Calculated properties

r²SCAN shifted to the HSE06 gap predicts that tetragonal Dy4Si2O7S3 in I41/amd, #141 (remark: 4f levels left out) has a direct absorption onset at α = 1 μm⁻¹ of 3.96 eV, a calculated optical absorption onset relative to Eg of 0.34 eV, a direct absorption onset at α = 10 μm⁻¹ of 4.44 eV, a 589 nm absorption coefficient due to k-conserving transitions of 0.00 per μm and a photovoltaic efficiency limit of a 0.5 μm film from direct optical transitions of 0.1 %.